{"formula": "LaAuSb₂", "sg": "P4/nmm", "case": "(001) slab, terminated by 2 Sb, with La beneath", "xc": "r2SCAN+rVV10", "E_vac − EF [eV]": 5.20}
{"formula": "cubic perovskite SrFeO₃", "sg": "Pm-3m", "case": "(100) slab, FeO₂-terminated, with SrO beneath", "xc": "r²SCAN", "E_vac − EF [eV]": 5.98}
{"formula": "Zr₅MnSb₃", "sg": "P-62m", "case": "(0001) slab, terminated by half a layer of Zr, with Mn beneath", "xc": "r²SCAN", "E_vac − EF [eV]": 3.34}
{"formula": "Sc2RuAg3", "sg": "P4/mmm", "case": "(100) surface, ending in RuAg2 over Sc2Ag", "xc": "r²SCAN", "E_vac − EF [eV]": 4.03}